Task: estimate the r2SCAN+rVV10 result for GeN4SnZn2 (space group I-42m, No. 121).
Answer: density ρ 6.40 g/cm^3, decomposition energy ΔEd (compound minus competing phases) 24 meV per atom and cohesive energy (E_coh) 3.99 eV per atom

Q: What does r2SCAN+rVV10 give for AlN2Sc (space group R-3m, No. 166)?
A: The net magnetization is 0.00 μ_B/atom.

Task: estimate the r²SCAN result for the (411) surface of KBa3Ta4O12 (space group Im-3m).
Answer: surface formation energy 1.33 J m⁻²

Q: What does r²SCAN give for Fe2NiPd (space group P4/mmm, No. 123)?
A: The decomposition energy ΔEd (compound minus competing phases) is 29 meV per atom and the DOS at EF is 0.61 per eV per atom.

Q: What does DFT-LDA give for B2MgSi2 (space group P-3m1, No. 164)?
A: The net magnetization is 0.00 μ_B/atom.

Q: What does r2SCANh give for Nb8SiO22 (space group C2)?
A: The static εr is 25.1.

Q: What does r²SCAN give for BiCo2Hf2Sn (space group P-4m2, No. 115)?
A: The formation energy is -0.32 eV per atom.

Task: estimate the r2SCAN+rVV10 result for Mo2SiSe2S4 (space group P21/m).
Answer: calculated band-gap energy 0.46 eV

Task: estimate the r²SCAN result for the (112) Se4Sm2Sr surface (space group I-42d, No. 122).
Answer: surface formation energy 0.65 J m⁻²

Task: estimate the r²SCAN result for Be7N6Si (space group P4_2/nnm, No. 134).
Answer: formation energy -1.14 eV per atom

Task: estimate the r²SCAN result for Al2CaS6Si (space group Cccm, No. 66).
Answer: compression modulus 33 GPa

Task: estimate the HSEsol result for Ba8Hf3O24Zr5 (space group R-3m, No. 166).
Answer: net magnetization 0.00 μ_B/atom

Q: What does r²SCAN give for MgIn2O4 (space group Imma)?
A: The elastic shear modulus is 59 GPa and the Young's modulus of elasticity is 156 GPa.

Task: estimate the r²SCAN result for Gd2Ni2O7 (space group Fd-3m, No. 227).
Answer: volume 11.1 Å³/atom

Task: estimate the r²SCAN result for B6Mg2Ti (space group P6/mmm, No. 191).
Answer: elastic shear modulus 154 GPa and Young's modulus of elasticity 359 GPa

Q: What does r2SCAN+D4 give for GeSbSe (space group Pnna, No. 52)?
A: The density ρ is 5.04 g/cm^3 and the decomposition energy ΔEd (compound minus competing phases) is 7 meV per atom.